Within LAK on r2SCAN+rVV10 geometries, Te-site-doped 2H-MoTe2 (P63/mmc) with an atomic ratio I/(Te + I) of 1% (2.6×10²⁰ cm⁻³) (bulk layered compound, periodic impurities in the neutral charge state, lattice vectors from r2SCAN+rVV10 before doping, SOC off) (remark: the same calculation in HSE06 missed its lab check; the sampled k-points may miss some valleys) is found to have an electron optical effective mass of 0.565 m_0 and an intraband plasma frequency of 0.796 eV.
the aqueous conversion of [Ce(C2O4)2(H2O)5] (capped square antiprismatic, singlet, ligand bound by 4 carboxyl O) to [Ce(C2O4)2(H2O)3] (capped trigonal prismatic, singlet, ligand bound by 4 carboxyl O) (balanced by liquid water; ligand, in any protonation state: oxalate) was studied in r2SCAN-D4/SMD//B3LYP-D4 with no outer waters (remark: not checked against measurements), where its standard Gibbs energy difference (products − reactants) at 25 °C equals 3.5 kJ/mol.
ZrO2 with the monoclinic P21/c structure and dual cation substitution by La (12.5%) and Mo (6.25%) (unstressed, disorder represented by a single Zr26La4Mo2O64 quasirandom cell) was studied in r²SCAN (remark: the monoclinic phase is strongly distorted), where its tr(ε^S)/3 (static, relative) equals 30.6, its minimum principal value of the static relative permittivity tensor at fixed strain equals 20.2, its middle eigenvalue of the static dielectric tensor at fixed strain equals 33.4 and its highest principal component of the static clamped-strain permittivity equals 38.2.
Within r2SCAN molecular dynamics, one impact of a neutral 50 eV Ar atom on reconstructed adsorbate-free β-Si3N4(0001) (incidence along the surface normal, lateral distance 1.78 Å to the N atom 0.8 Å below the top and 0.46 Å to the Si atom 1.9 Å below the top, slab temperature 0 K) (remark: one trajectory, not a mean) is found to have a residual kinetic energy of the retained atoms when the run ends at 298 fs of 7.23 eV, a final ΔE_pot (t = 298 fs) of 8.97 eV and an E_diss (damping into the surrounding solid, end of the 298 fs run) of 30.91 eV.
Within r2SCAN+rVV10, a free-standing (111) slab of polar orthorhombic (Pca21) HfO2 with 10 cation layers (c as the polar axis, uptake of 4 H2O per surface plus transfer of 1 H⁺ from the positive to the negative surface, cell area 45 Å²) (remark: the same calculation in HSE06 missed its lab check; some molecules are loosely bound and turn easily; sensitive to the arrangement of H; the k-mesh can miss a band edge) is found to have an IE from the bulk valence band edge (P⁺ face) of 6.40 eV and an ionization energy (IE) from the bulk VBM at the face with negative polarization charge of 5.07 eV.
Within harmonic transition-state theory on r2SCAN+rVV10//rev-vdW-DF2, the elementary step cyclo[C(CH2)CHCHCHCH]* + O* -> cyclo[C(CH)CHCHCHCH]* + OH* on the Ir(100) surface (remark: the same calculation in rev-vdW-DF2 missed its lab check on barriers) is found to have a common logarithm of the rate constant of the forward reaction in s⁻¹ per site, at 200 °C and unit coverages of 0.4, a common logarithm of the rate constant of the forward reaction in s⁻¹ per site, at 300 °C and unit coverages of 2.5, a common logarithm of the rate constant of the forward reaction in s⁻¹ per site, at 400 °C and unit coverages of 4.1 and a log10 of the reverse rate constant in s⁻¹ at 300 °C, per site at unit coverages of 2.6.
Within transition-state theory on PBEsol, a single Ag adatom at an A step (with a square microfacet) of Ru(0001) (remark: the same calculation in r2SCAN+rVV10 missed its lab check on barriers) is found to have a rate constant k(25 °C) per path for terrace hops of 5e+10 s⁻¹.
Within ωB97M-V//ωB97X-D3(BJ), the prereaction complex for gas-phase formation of Ta(CH3S)(CH3)3Cl and HCl from Ta(CH3)3Cl2 and CH3SH by protonolysis (spin multiplicity 1) (remark: not checked against measurements) is found to have an enthalpy change from the free reactants at 298 K of -25.0 kJ/mol.
Mo-doped MgZnO2 (Pmc2₁), 6.25% Mo_Mg, 1.3×10²¹ cm⁻³ (ordered alloy, periodic array of neutral dopants, at the undoped r2SCAN lattice, site symmetry 1, no spin-orbit coupling) was studied in LAK on r2SCAN geometries (remark: not checked against measurements; another form is close in energy, and other methods may prefer it), where its εF − εc for the undoped host with a jellium background at matched electron concentration equals 1.086 eV.
Within PBEsol on HSE06 geometries, interstitial H (charge +1; 1.3 Å into the Si from the interface; nearest its centre are H at 0.0 Å, Si at 1.6 Å and Si at 1.6 Å) in a stack of Si4O5N2 film on the Si(001) substrate (remark: atoms' shifts narrowly missed their lab check; one small model of the interface) is found to have a defect-induced initial-state Si 2p CLS of a single atom at 4.2 Å from the centre of the defect of 0.32 eV and a defect-induced initial-state O 1s CLS of a single atom at 4.2 Å from the centre of the defect of 0.37 eV.
An ordered monolayer of the amine C8H19N (R-NH2 → RNH2*, R = octyl) on bare tetragonal SrTiO3(001), SrO-ended (4.95 molecules per square nanometre, with 3 in the computational cell) was studied in rev-vdW-DF2, where its N_gauche in the tails equals 0 per cell, its number of adsorbate–surface bonds averaged over the molecules equals 1 per molecule and its mean bonding distance between nitrogen in the molecule and strontium in the surface equals 2.72 Å.
Within GGA-PBEsol, C substituting for Si at the coincidence interface of Pnma NiSi(010) with Ta-terminated WC-type TaN(0001) (one solute atom per 1.42 nm², matched at 5:19 surface cells, rotated by 7.4°, TaN strained by 3.5% and -3%) (remark: the same calculation in r2SCAN missed its lab check; an idealized interface, with no sites tried inside the TaN; the conductor would break within itself first) is found to have an effect of solute on work of separation, per solute atom, Rice-Wang (positive = cohesion-enhancing, negative = embrittling), NiSi-side fracture surface carrying the solute of 0.23 eV.
Within r²SCAN, barium interstitial in amorphous Si2N2O (in charge state 0, mean value across supercells) (remark: a learned potential made the glass) is found to have a q_Bader(Ba) at the migration saddle of 1.45 e, a total magnetization at the diffusion saddle point of 0.0 μB, a shortest interatomic distance to Ba at the migration transition state of 2.32 Å and a strain energy of the glass at the transition state of migration of 8.02 eV.
An O atom (bonded to 1 Ga and 3 Zn; 3.01 Å from the defect) at an O vacancy with one H 2.4 Å away (charge -1; as H on metal; the missing O was bonded to 1 In, 1 Ga and 2 Zn; the metals nearest to the vacant site are In at 1.7 Å, In at 1.9 Å, Ga at 2.5 Å, In at 2.5 Å and In at 3.4 Å) in amorphous mixed oxide of indium, gallium and zinc in the atomic proportions 3:2:1 was studied in r²SCAN (remark: not checked against measurements; a learned potential made the glass; it may ionize in a larger cell; metals trap two of the electrons, and in HSE06 such forms are almost never as stable as charge +1; without the cell's charged background, about 0.2 eV higher per unit of positive charge; with the core hole its sign may differ), where its initial-state O 1s core-level binding energy shift relative to the O average in the defect-free film equals 0.25 eV and its initial-state O 1s core-level shift (CLS) from the same atom's binding energy in the pristine structure equals 0.26 eV.
Cl migration by the interstitial mechanism in ZrB2 [P6/mmm] (in the fastest direction, along [001]) was studied in r2SCAN+rVV10 + harmonic transition-state theory on rescaled r2SCAN geometries and vibrations (remark: not checked against measurements; most of the impurity would be trapped at vacancies, so a measured diffusivity would be lower), where its log₁₀ D (D in m²/s) at 100 °C equals -21.4, its log₁₀ D (D in m²/s) at 400 °C equals -14.7, its log₁₀ D (D in m²/s) at 800 °C equals -11.6, its Arrhenius activation energy Ea of diffusion at 400 °C equals 1.11 eV and its base-10 logarithm of the Arrhenius prefactor for diffusion in m²/s at 400 °C equals -6.4.
S diffusion along the Cu(111)/Si-terminated 3C-SiC(111) coincidence interface (domain-matched at 13:9 surface unit cells, 13.9° twist, SiC carrying strains of -1.4% and -1.4%) was studied in RPBE (remark: the same calculation in r2SCAN missed its lab check; an idealized interface), where its activation energy Q for diffusion parallel to [-101], incl. any defect formation equals 1.89 eV and its activation energy Q for diffusion parallel to [1-21], incl. any defect formation equals 1.89 eV.
A vacancy–manganese defect pair (V_{Ga}–Mn_{Ga}) in wurtzite GaN (charge +1, spin 2, about C1 symmetry, nucleus: N with 3 Ga at 1.93 Å, 3.89 Å from the atom with the most spin) was studied in HSE (remark: a state with opposed spins is lower; the ground state is unsure), where its atomic p spin population ρp (PAW sphere) equals 0.531 electrons.
Within r2SCAN+rVV10, a 3-atom In cluster on bare CoSi2(111), ending in a Si-Co-Si trilayer (lowest form found, unreacted with the surface) (remark: this method missed its lab check) is found to have an energy released per atom when isolated adatoms aggregate into the cluster (positive if exothermic) of -0.13 eV, an energy required to detach a single atom from the cluster onto the bare surface as an isolated adatom of -0.17 eV and an Eb/n relative to isolated gas-phase atoms (positive = bound) of 3.34 eV.
Within r²SCAN, a Ga atom (with a share of the trapped electrons; neighbours O at 1.88, 1.88 and 1.90 Å; nearest metal Zn at 2.49 Å; 1.61 Å from the defect) at an O vacancy with one H 3.6 Å away (charge -1; as H on metal; the missing O was bonded to 1 Ga and 3 Zn; the metals nearest to the vacant site are Zn at 1.2 Å, Ga at 1.6 Å, Zn at 2.4 Å, Ga at 3.0 Å and Ga at 3.5 Å) in amorphous mixed oxide of indium, gallium and zinc in the atomic proportions 1:3:2 (remark: not checked against measurements; a learned potential made the glass; metals trap two of the electrons, and in HSE06 such forms are almost never as stable as charge +1; without the cell's charged background, about 0.2 eV higher per unit of positive charge; with the core hole its sign may differ) is found to have an initial-state Ga 1s core-level binding energy shift relative to the Ga average in the defect-free film of -0.22 eV and an initial-state Ga 1s core-level shift (CLS) from the same atom's binding energy in the pristine structure of -0.13 eV.
Within DLPNO-CCSD(T)/CBS//B3LYP-D4 plus ωB97M-V/SMD solvation with no outer waters, [Ir(H2O)6]^3+ + C3H4N2 <=> [Ir(C3H4N2)(H2O)5]^3+ + H2O (aqueous) (ligand, in any protonation state: pyrazole) (remark: the same calculation in ωB97M-V/SMD missed its lab check; the method's mean absolute error on like measurements is 9.5 log units) is found to have a lg K for complex formation at 25 °C of 12.7.
Ar trapped at a vacancy in Pd [Fm-3m] (Ar next to 12 Pd, including the vacancy's formation, Ar taken from Ar gas) was studied in RPBE on rescaled r2SCAN geometries (remark: not checked against measurements; run without spin, though r2SCAN would give the crystal moments), where its E_sol (no ZPE) equals 4.77 eV and its dissolution energy with r2SCAN zero-point correction equals 4.80 eV.
Within r2SCAN+rVV10, the reaction Si-Si + HCl → Si-Cl + H-Si of one molecule with one Si-Si bond in amorphous Si52N56H16 (a model of Si-rich SiN:H at 13 at.% H concentration) (reactants, molecule in place by a typical 2.28 Å Si–Si bond, attacked Si bonded to 2 N and 2 Si, the Si that leaves bonded to 2 N and 2 Si at 86°, 102° and 119° to the bond) (remark: the glass is a bond-switching model) is found to have a d(Si_attacked–Si_leaving) of 2.27 Å, a distance between the attacked Si and the Cl of the molecule of 3.71 Å, a distance of the transferred hydrogen atom from the molecule's chlorine atom of 1.32 Å and a separation between the departing silicon and the hydrogen being transferred of 3.13 Å.
The band of the Hf-O stretch of OH bonded to Hf (mixed with the Hf-O stretch of O bonded to Hf and Si; the lower in wavenumber of 2 such; one mode per cell) at the reacting site after the step Hf-O-H* + SiH(NMe2)3 → Hf-O-SiH(NMe2)2* + HNMe2 (earlier: HfCl4 binds at O-H and loses Cl as HCl, then H2O replaces the grafted group's Cl with OH, releasing HCl (three times)) on hydroxylated (101) face of α-cristobalite SiO2 with 4.9 OH nm⁻² present as single silanols (slab model with a cell area of 1.6 nm²) was studied in r2SCAN+rVV10 (remark: such values missed their lab check in r2SCAN+rVV10; the product may have lower forms; less sure, as it couples to atoms that were held), where its harmonic vibrational frequency equals 521 cm^-1 and its harmonic wavenumber after deuteration (H → D) equals 506 cm^-1.
Within PBEsol on HSE06 geometries, a nickel-for-titanium substitution in rutile (TiO2) (defect charge -1, spin quantum number 1/2, local symmetry approx. C2h) is found to have a sum of Ni atomic spin populations of 0.73 electrons, a sum of O atomic spin populations of 0.13 electrons and a sum of Ti atomic spin populations of 0.13 electrons.